{"compound": "2H-WS2 (P63/mmc) with Cl on 1.56% of the S sites (5.7×10²⁰ cm⁻³)", "system": "bulk layered crystal, periodic array of neutral dopants, at the undoped r2SCAN+rVV10 lattice, site symmetry m, no spin-orbit coupling", "method": "LAK on r²SCAN+rVV10 geometries", "remark": "not checked against measurements; another form is close in energy, and other methods may prefer it; one dopant per cell can't show mixed charge states", "ratio of free-carrier concentration in the host bands to dopant concentration": 0.00}
{"compound": "sublimation Sr2(iPr-guan)4(s) → Sr2(iPr-guan)4(g)", "system": "molecular crystal, space group P-1, 2 formula units per primitive cell", "method": "r²SCAN-D4//rev-vdW-DF2", "remark": "the same calculation in rev-vdW-DF2 missed its lab check on differences between like compounds", "static sublimation energy without vibrational contributions [kJ/mol]": 168.1, "enthalpy of sublimation at 298 K, estimated as the static sublimation energy minus 2RT [kJ/mol]": 163.2, "DFT-D4 dispersion term in the electronic sublimation energy [kJ/mol]": 129.4}
{"compound": "dissociation of adsorbed SiF₂N(CH₃)₂ into adsorbed SiFN(CH₃)₂ and F on Ni/Si-terminated NiSi(010) (b < a < c setting)", "method": "optB88-vdW//rev-vdW-DF2", "remark": "not checked against measurements", "energy of reaction with all species adsorbed separately [eV]": -0.39}
{"compound": "ZnTe (F-43m) with Sb on 6.25% of the Te sites (1.1×10²¹ cm⁻³)", "system": "periodic array of neutral dopants, at the undoped r2SCAN+rVV10 lattice, no spin-orbit coupling", "method": "TASK on r²SCAN geometries", "remark": "not checked against measurements", "E_VBM − EF [eV]": 0.201, "εc − εF [eV]": 2.689}
{"compound": "p(2×1)-O/Mo(110) (0.5 ML, threefold hollow)", "system": "surface Mo atom (bonded to H, 2 O and 10 Mo; 1.1 Å below the adsorbate-free surface's top heavy atom) beside reacted SiH2(NHtBu)2 (split into C8H21N2Si (on O) and H (on Mo)), coverage 0.55 per nm²", "method": "r²SCAN on r²SCAN+rVV10 geometries", "remark": "other products may be lower", "ground-state Bader charge of Mo [e]": 0.62, "Bader charge on core-ionised Mo, counting the hole's positive charge [e]": 0.17}
{"compound": "c-BN:Si (F-43m) with Si_N on 3.12% of N sites, 2.7×10²¹ cm⁻³", "system": "periodic array of neutral dopants, at the undoped r2SCAN lattice, site symmetry 3m, no spin-orbit coupling", "method": "LAK on r²SCAN geometries", "remark": "not checked against measurements; another form is close in energy, and other methods may prefer it; other states lie between the host-like edges", "theoretical Eg between filled and empty bands (doped supercell, sampled k-points) [eV]": 0.461}
{"compound": "amorphous In-Ga mixed oxide with a molar In-to-Ga ratio of 1:5", "system": "mean spectrum of 8 random O atoms, defect-free, quenched sample 6, 1 eV broadening, energy scale calibrated to ZnO's measured peak", "method": "r²SCAN with half a core hole", "remark": "not checked against measurements; a learned potential made the glass", "O K-edge peak absorption cross section (single peak) [Mb]": 1.08}
{"compound": "Cl-passivated Ge(001)-(2×1)", "system": "reaction Ge2H6(g) + Cl* → GeH3* + GeH3Cl(g) (exchange with a surface group; the two bonds swap partners) at a surface Sn atom next to Ge, 2.56 nm² cell", "method": "transition-state theory on ωB97M-V//r²SCAN+rVV10", "remark": "not checked against measurements; other bonds change too", "log10 of the gas-surface reaction rate in s⁻¹ per free site at a reactant gas pressure of 1 Torr and 300 °C": -10.2, "log10 of the gas-surface reaction rate in s⁻¹ per free site at a reactant gas pressure of 1 Torr and 400 °C": -8.3, "log10 of the gas-surface reaction rate in s⁻¹ per free site at a reactant gas pressure of 1 Torr and 500 °C": -6.8, "base-10 logarithm of the rate constant (s⁻¹) at 300 °C, with the adsorbed state as the initial state": -2.2, "base-10 logarithm of the rate constant (s⁻¹) at 400 °C, with the adsorbed state as the initial state": 0.3, "base-10 logarithm of the rate constant (s⁻¹) at 500 °C, with the adsorbed state as the initial state": 2.1}
{"compound": "2×1-reconstructed clean Ge(001)", "system": "reaction GeH3SiH3(g) → GeH3* + SiH3* (dissociative adsorption; the two halves go to facing atoms of two dimer rows) at whichever two nearby dimer atoms give the lowest path (bare Ge and bare Ge), 2.56 nm² cell", "method": "RPBE//r²SCAN+rVV10", "remark": "not checked against measurements", "adsorption energy before reaction (negative if bound) [eV]": 0.20, "energy change on going from the separated reactants to the product [eV]": -0.61, "ΔE_rxn from the separated reactants to the product, at the most favourable site found [eV]": -1.04}
{"compound": "amorphous HfO₂ with 6.7 F atoms/nm²", "system": "Si atom (in Cl3Si; bonded to 3 Cl, and to O of the surface) of reacted SiCl4 (split into Cl3Si (on O) and Cl (on Hf)), coverage 0.84 per nm²", "method": "r²SCAN+rVV10", "remark": "one small patch, and a learned potential made the glass; the surface is metastable, as it has a lower form; other products may be lower", "shortest Si–Cl bond length [angstrom]": 2.01, "maximum bond distance r_max(Si–Cl) [angstrom]": 2.03, "Si–O bond length to the surface [angstrom]": 1.64, "height along the surface normal, measured from the adsorbate-free slab's topmost heavy atom [angstrom]": -0.7}
{"compound": "Ru(0001) with hcp-site O at one-quarter-monolayer coverage in a (2×2) arrangement", "system": "gain peak (mostly the rock of CH3 bonded to N) in the infrared difference spectrum (after less before, reacting groups only, field normal to the surface, 20 cm-1 line width) of the step SiMe3(NMe2) → SiMe3* + NMe2*, 1.0 nm² cell", "method": "r²SCAN+rVV10", "remark": "such values missed their lab check in r2SCAN+rVV10; the product may have lower forms", "ν̃_harm [1/cm]": 1209}
{"compound": "bare (100) face of TiN", "system": "Hf atom (bonded to 10 C and 2 Cl) of intact adsorbed HfCp2Cl2, coverage 0.86 per nm²", "method": "r²SCAN ΔSCF on r²SCAN+rVV10 geometries", "remark": "not checked against measurements; less sure for a transition metal in a compound", "initial-state part of the Hf 4f7/2 shift (relative to Hf bonded to 2 Cl and 10 C in gaseous HfCp2Cl2, after adding the adsorbate-free surface's work function) [eV]": -0.54}
{"compound": "Nd/Al co-doped BaTiO₃ perovskite (4 Nd replacing Ba and 4 Al replacing Ti per 8 f.u.)", "system": "one quasi-random cell, stress-free", "method": "LDA", "remark": "not checked against measurements", "ΔE vs. 0.5 BaTiO₃ (perovskite) + 0.5 NdAlO₃ (perovskite) [meV per formula unit]": 221.2}
{"compound": "amorphous In-Ga-Zn oxide (In:Ga:Zn = 2:1:2)", "system": "hydroxyl's O at interstitial H (charge +1)", "method": "r²SCAN with a full core hole", "remark": "such values missed their lab check; a learned potential made the glass; some sites aren't minima in HSE06; some sites include a lasting rearrangement of the glass", "O K-edge XAS centroid shift std. dev. (1σ, 28 sites) [eV]": 0.24, "per-atom defect-induced shift of the O K-edge centroid, averaged over the 4 O sites coordinated by 2 In [eV]": 0.94, "defect-induced shift of the O K-edge XANES centroid for the same atom (mean of the 3 sites with 2 In + 1 Ga coordination) [eV]": 1.14, "defect-induced shift of the O K-edge XANES centroid for the same atom (mean of the 6 sites with 2 In + 1 Zn coordination) [eV]": 1.14, "defect-induced shift of the O K-edge XANES centroid for the same atom (mean of the 4 sites with 1 In + 1 Zn coordination) [eV]": 0.89, "defect-induced shift of the O K-edge XANES centroid for the same atom (mean of the 4 sites with 1 In + 2 Zn coordination) [eV]": 0.71}
{"compound": "interstitially incorporated Bi in amorphous Ru₇₂B₂₈", "system": "relaxed from the largest voids, mean over sites", "method": "PBEsol on r²SCAN geometries", "remark": "the same calculation in r2SCAN missed its lab check; a learned potential made the glass; some hops end in hardly any well; single hops understate the barrier to diffusion", "min Em (single hop) [eV]": 2.47}
{"compound": "the reaction CHCHCC* → C2H2* + C2* on Al-terminated Ni2Al3(10-11)", "method": "rev-vdW-DF2", "remark": "not checked against measurements", "energy of reaction with all species adsorbed separately [eV]": 0.30}
{"compound": "an extra Bi atom in amorphous Ta50Si20N30", "system": "relaxed from the largest voids, mean over sites", "method": "r²SCAN", "remark": "a learned potential made the glass", "Bader charge of Bi at the saddle point of the lowest-barrier hop [e]": -0.36, "Bader volume of Bi at the saddle point of the lowest-barrier hop [Å3]": 25.2, "atomic magnetic moment of Bi at the saddle of the minimum-barrier hop [μB]": 0, "distance between Bi and the closest neighboring atom at the saddle point of the lowest-barrier jump [angstrom]": 2.65}
{"compound": "initially clean rutile GeO₂(110) with 8.4 adsorbed HF molecules per nm²", "system": "1.07 nm² cell", "method": "r²SCAN+rVV10", "remark": "from a provisional projection; sensitive to the slab's thickness", "average H–O ICOHP of added H bonded to 1 O [eV]": -8.92, "average H–O ICOBI of added H atoms coordinated to 1 O": 0.70}
{"compound": "Σ7 (321) symmetric tilt boundary about [1̄11] in CsCl-type NiAl with manganese in place of aluminum", "system": "1.09 solute atoms per nm²", "method": "GGA-PBEsol", "Mn solute magnetic moment [μB]": 3.45}
{"compound": "CaF₂", "space_group": "Fm3̄m", "system": "V_F–O_F complex, in its lowest form at each charge", "method": "HSE", "remark": "the supercell may bias an open shell's anisotropy; not checked against measurements", "(dE_f/dε_∥)_min over orientations, (001) biaxial strain, tension positive, q = -1, EF = E_VBM [meV/%]": -56, "max. slope of formation energy vs. (001) biaxial tensile strain across orientational variants of the defect, q = -1, EF = VBM [meV/%]": -46, "rate of change of the formation energy with uniaxial-stress tensile strain along [110], q = -1, Fermi energy at the valence band edge, lowest value over orientations [meV/%]": -16, "max. dE_f/dε over orientations (uniaxial stress ∥ [110], tensile ε > 0, q = -1, EF = E_VBM) [meV/%]": -12}
{"compound": "amorphous Ga-Zn mixed oxide with a molar Ga-to-Zn ratio of 1:1", "system": "Zn atom (bonded to 4 O at 1.92 to 2.08 Å), defect-free, quenched sample 6", "method": "r²SCAN", "remark": "such values missed their lab check; a learned potential made the glass", "⁶⁷Zn NQCC (C_Q) [MHz]": -15.4, "EFG asymmetry parameter η": 0.88}
{"compound": "β-Si3N4(0001) with 6.0 F and 6.0 NH per nm²", "system": "etch step (*N)SiF3 + CH3F(g) → *N(CH3) + SiF4(g) (CH3F breaking the last Si-N back bond; once the site has reacted with 2 HF), 1.50 nm² cell", "method": "transition-state theory on r²SCAN+rVV10", "remark": "this method missed its lab check on barriers", "log₁₀[r(1 Torr, 25 °C)/s⁻¹] for reaction from the gas phase (r per free site)": -43.9, "log₁₀[r(1 Torr, 250 °C)/s⁻¹] for reaction from the gas phase (r per free site)": -24.5, "log₁₀[r(1 Torr, 600 °C)/s⁻¹] for reaction from the gas phase (r per free site)": -13.9, "log10 of the forward rate constant (s⁻¹) at 25 °C, starting from the adsorbed reactant": -40.6, "log10 of the forward rate constant (s⁻¹) at 250 °C, starting from the adsorbed reactant": -18.5, "log10 of the forward rate constant (s⁻¹) at 600 °C, starting from the adsorbed reactant": -6.7}
{"compound": "first intermediate in the aqueous cleavage of the Ge-N bond of GeF3-NH2 (a cluster model of the oxidised surface of a nitride of Ge) by F⁻", "system": "3 further explicit waters, etchant at 1 mol/L, associative path; at this point: adduct", "method": "ωB97M-V/SMD//B3LYP-D4", "Wiberg bond order between the central Ge and the leaving N": 0.89, "net atomic charge of the germanium centre from intrinsic atomic orbitals [e]": 1.82, "IAO partial charge of the leaving nitrogen atom [e]": -0.99, "bond order (Wiberg) of the new Ge–O linkage": 0.50}
{"compound": "OH⁻ attack with Si–N bond breaking at the SiF₂-NH site of a SiF₂NH(SiH₂NH) ring cluster representing silicon nitride in aqueous medium", "system": "3 further explicit waters, etchant at 1 mol/L, an alternative to the lowest path found, associative path", "method": "r²SCAN-D4/SMD//B3LYP-D4", "remark": "this method missed its lab check; ωB97M-V's Si-N barriers are far below those from measured etch rates", "Gibbs free energy barrier at 25 °C (largest rise from the reactants or any preceding minimum) [kJ/mol]": 34.5}
{"compound": "a-In–Ga–Zn–O with cation ratio In:Ga:Zn = 1:4:1", "system": "O atom (bonded to 1 In and 2 Ga; 3.75 Å from the defect) at interstitial H (charge -1; as a hydroxyl; nearest metals Ga at 2.5 Å, Zn at 2.5 Å, Ga at 2.5 Å, Ga at 2.5 Å and Ga at 2.7 Å)", "method": "LAK on r²SCAN geometries", "remark": "such values missed their lab check; a learned potential made the glass; metals trap two of the electrons, and in HSE06 such forms are almost never as stable as charge +1; includes a lasting rearrangement of the glass", "C_Q(¹⁷O) [MHz]": 5.63}
{"compound": "baddeleyite (ZrO₂)", "system": "Mg_Zr–C_O complex, charge 0, spin 1, on the O site with 3 Zr at a mean 2.09 Å, about C1 symmetry, nucleus: Mg with 6 O at 2.00 to 2.34 Å and 1 C at 2.40 Å, part of the defect, 2.4 Å from the atom with the most spin", "method": "HSE", "remark": "the isotropic part lacks core polarization", "smallest-magnitude principal value of the ²⁵Mg hyperfine tensor [MHz]": 0.53, "²⁵Mg A-tensor eigenvalue ranked second by absolute value [MHz]": 1.22, "largest-magnitude principal value of the ²⁵Mg hyperfine tensor [MHz]": 1.51}
{"compound": "a shorted capacitor of polar (Pca21) HfO2 (111) between Au(111) electrodes", "system": "6 cation planes thick, fcc Au strained to fit the film, abrupt single-domain model, polarization counted from cubic fluorite", "method": "LDA on r²SCAN+rVV10 geometries", "remark": "not checked against measurements; the electrode is strained by up to 7.7%; an electrode reconstructed", "normal component of the electric field within the film (negative if directed against the polarisation) [MV/cm]": -3.5}
{"compound": "4H-SiC", "system": "Pt_Si, 4H polytype, charge 0, spin 1, on the hexagonal site of Si, about Cs symmetry, nucleus: Si with 4 C at 1.85 to 1.89 Å, 3.13 Å from the atom with the most spin, mean of 2 alike", "method": "HSE", "remark": "the ground state is unsure; the isotropic part lacks core polarization", "A_iso(²⁹Si) [MHz]": -8.87, "axial component b of the ²⁹Si hyperfine tensor (A∥ = a + 2b) [MHz]": -0.70}
{"compound": "α-cristobalite SiO₂(101) with 4.9 single Si-OH groups per nm²", "system": "reaction O-Sb(OEt)2* + H2O → O-Sb(OH)(OEt)* + EtOH (co-reactant's ligand exchange; following O-H* + Sb(OEt)3 → O-Sb(OEt)2* + EtOH; the grafted Sb is bonded to one O of the surface), 1.63 nm² cell", "method": "r²SCAN+rVV10", "transition-state interatomic distance of the H–O bond made in the reaction [angstrom]": 1.09, "transition-state interatomic distance of the Sb–O bond made in the reaction [angstrom]": 2.25, "transition-state interatomic distance of the O–H bond broken in the reaction [angstrom]": 1.37, "transition-state interatomic distance of the Sb–O bond broken in the reaction [angstrom]": 2.14, "lower bound on the TS imaginary frequency [1/cm]": 357}
{"compound": "bare tetragonal SrTiO3(001), SrO-ended", "system": "etch step SF4(g) → F (on 2 Sr) + F (on 3 Sr and 1 Ti) + SF2 (on 2 O and 2 Sr), with the surface's Ti-O, Sr-O and Sr-O parted (SF4 breaking its S-F bond), 1.21 nm² cell", "method": "HSE06-D3(BJ)//r²SCAN+rVV10", "remark": "not checked against measurements; the path starts from an adduct; the saddle covers only a later part of the step; the saddle covers only part of the step", "reverse activation energy [eV]": 2.11}
{"compound": "alpha-SnO", "space_group": "P4/nmm", "system": "F on O's site next to N on O's site, charge 0, C2 symmetry", "method": "RPBE at r²SCAN's lattice", "mean N–Sn distance over 4 neighbors of the defect N atom in a 72-site cell with one k-point [angstrom]": 2.201, "mean F–Sn distance over 2 neighbors of the defect F atom in a 72-site cell with one k-point [angstrom]": 2.331}
{"compound": "Si vacancy with added H near the interface of nitrided SiO2 on 4H-SiC(11-20)", "system": "2.2 Å into the 4H-SiC from interface 1", "method": "TASK", "remark": "one site in one model; the same calculation in HSE06 missed its lab check", "(-1/-2) charge transition level above the VBM of 4H-SiC [eV]": 1.91, "(-2/-3) charge transition level above the VBM of 4H-SiC [eV]": 2.49}